DFT results

a-ZrO2/a-Al2O3 stack, Al atom (bonded to 5 O at 1.76 to 2.22 Å; 2.4 Å from the defect's centre; 4.2 Å into the amorphous Al2O3 from the interface) at an O vacancy (charge +2; 3.0 Å into the amorphous Al2O3 from the interface) in a stack by r2SCAN ΔSCF on HSE06 geometries (remark: atoms' shifts narrowly missed their lab check; one small model of the interface; includes a wider rearrangement of the stack; the frozen core made Al's shifts 12% off in test molecules) -> Al 2p BE shift (reference: mean peak position inside the amorphous Al2O3, defect absent) 0.61 eV
SiO2 on polar-face Al0.25Ga0.75N, Al atom (bonded to 4 N at 1.79 to 1.90 Å; 1.8 Å from the defect's centre; 1.5 Å into the Al0.25Ga0.75N from the interface at the N face (000-1) of Al0.25Ga0.75N) at an N dangling bond (backed by two Ga and one Al) (charge -1; 1.0 Å into the Al0.25Ga0.75N from the interface at the N face (000-1) of Al0.25Ga0.75N) in a stack by r2SCAN ΔSCF on HSE06 geometries (remark: atoms' shifts narrowly missed their lab check; one small model of the interface; the frozen core made Al's shifts 12% off in test molecules) -> Al 2p core-level shift relative to the mean binding energy inside defect-free Al0.25Ga0.75N -1.22 eV
AlAs, H_i-O_As associate, charge +2, atom: Al with 1 O at 1.93 Å and 3 As at 2.42 to 2.52 Å, 1.9 Å from the defect by PBEsol ΔSCF on r2SCAN geometries (remark: such values missed their lab check, which had only other elements; one k-point can split like atoms by about 0.3 eV) -> ΔEB(Al 2p) relative to the perfect crystal 1.26 eV
a-Al2O3/SnO(001), Al atom (bonded to 4 O at 1.87 to 1.94 Å and 1 Sn at 2.66 Å; 1.3 Å from the defect's centre; 0.6 Å into the amorphous Al2O3 from the interface) at a regular Sn-Al bond with added H (charge +1; 0.3 Å into the SnO from the interface) in a stack by HSE06 ΔSCF on HSE06+D3(BJ) geometries (remark: atoms' shifts narrowly missed their lab check; one small model of the interface; the passivant doesn't stay bonded at the defect; the named bond stays whole, and another breaks; the frozen core made Al's shifts 12% off in test molecules) -> Al 2p binding energy shift with respect to the same atom without the defect 0.55 eV
a-Al2O3/a-InGa3Zn2O8 stack, Al atom (bonded to 3 O at 1.74 to 1.77 Å and 1 N at 1.81 Å; bonded to the added N; 0.3 Å into the amorphous InGa3Zn2O8 from the interface) at an O vacancy with added NH (charge 0; 0.6 Å into the amorphous Al2O3 from the interface) in a stack by r2SCAN ΔSCF on HSE06 geometries (remark: atoms' shifts narrowly missed their lab check; one small model of the interface; includes a wider rearrangement of the stack; the frozen core made Al's shifts 12% off in test molecules; includes this model's interface dipole) -> Al 2p BE shift (reference: mean peak position inside the amorphous Al2O3, defect absent) -0.78 eV
alpha-Al2O3, Re_Al, charge -2, atom: Al with 6 O at 1.90 to 1.97 Å, 2.5 Å from the defect by r2SCAN ΔSCF (remark: such values missed their lab check, which had only other elements) -> ΔEB(Al 2p) relative to the perfect crystal -1.24 eV, initial-state contribution to the Al 2p core-level shift relative to the perfect crystal -0.98 eV, final-state relaxation contribution to the Al 2p BE shift from the perfect-lattice value -0.26 eV
amorphous Al2O3 on amorphous InGaZnO4, Al atom (bonded to 4 O at 1.78 to 1.86 Å and 1 Cl at 2.49 Å; bonded to the added Cl; at the interface) at an O vacancy with added 2 Cl (charge +2; 1.2 Å into the amorphous InGaZnO4 from the interface) in a stack by PBEsol ΔSCF on HSE06 geometries (remark: atoms' shifts narrowly missed their lab check; one small model of the interface; includes a wider rearrangement of the stack; the frozen core made Al's shifts 12% off in test molecules) -> Al 2p binding energy shift with respect to the same atom without the defect 1.24 eV, Al 2p ΔBE, initial-state part (with defect minus without, same atom) 1.26 eV, contribution of final-state screening to the aluminum 2p XPS shift compared with the same atom without the defect -0.02 eV
m-HfO2(001) between two Ti3AlC(001) contacts, Al atom (bonded to 7 Ti at 2.72 to 2.90 Å, 1 Al at 2.74 Å and 1 Hf at 3.35 Å; bonded to the added Al; in the electrode's outer plane) at Al on Ti's site (in the electrode's outer plane) in a stack by LAK ΔSCF on r2SCAN geometries (remark: atoms' shifts narrowly missed their lab check; one small model of the interface; the stack's own moments are left out; the frozen core made Al's shifts 12% off in test molecules) -> Al 2p core-level shift relative to the mean binding energy inside the defect-free electrode -0.36 eV
Si3N4 on polar-face Al0.25Ga0.75N, Al atom (bonded to 3 N at 1.80 to 2.06 Å and 1 Si at 2.55 Å; 2.7 Å from the defect's centre; 0.6 Å into the Al0.25Ga0.75N from the interface at the N face (000-1) of Al0.25Ga0.75N) at an N vacancy (charge -1; 3.3 Å into the Al0.25Ga0.75N from the interface at the N face (000-1) of Al0.25Ga0.75N) in a stack by r2SCAN ΔSCF on HSE06 geometries (remark: atoms' shifts narrowly missed their lab check; one small model of the interface; the frozen core made Al's shifts 12% off in test molecules) -> Al 2p binding energy shift with respect to the same atom without the defect -1.00 eV
GaN(0001)–Al2O3 interface structure, Al atom (bonded to 4 O at 1.66 to 1.92 Å; 2.3 Å from the defect's centre; 4.2 Å into the amorphous Al2O3 from the interface at the N face (000-1) of GaN) at interstitial H (charge +1; 2.1 Å into the amorphous Al2O3 from the interface at the N face (000-1) of GaN) in a stack by HSE06 ΔSCF (remark: atoms' shifts narrowly missed their lab check; one small model of the interface; the glass has partly ordered; includes a wider rearrangement of the stack; the frozen core made Al's shifts 12% off in test molecules) -> Al 2p binding energy shift with respect to the same atom without the defect 0.50 eV
W(110)/a-Al2O3/W(110) MIM structure with 6.2 added oxygen atoms per nm², Al atom (bonded to 3 O at 1.73 to 1.78 Å and 1 N at 1.84 Å; bonded to the added N; 3.0 Å into the amorphous Al2O3 from the electrode's outer plane) at N on O's site (1.2 Å outside the electrode's outer plane) in a stack by r2SCAN ΔSCF (remark: atoms' shifts narrowly missed their lab check; one small model of the interface; the stack has a lower, rebuilt form; the frozen core made Al's shifts 12% off in test molecules) -> Al 2p binding energy shift with respect to the same atom without the defect -0.67 eV
bixbyite In2O3 [Ia-3], Al on In's site next to Hf on In's site, charge +1, on the In site with 6 O at 2.18 Å and the In site with 6 O at 2.13 to 2.23 Å, atom: Al with 6 O at 1.97 to 2.05 Å, part of the defect by HSE06 ΔSCF on r2SCAN geometries (remark: such values missed their lab check, which had only other elements) -> Al 2p core-level shift with respect to Al_In in the 0 charge state 0.36 eV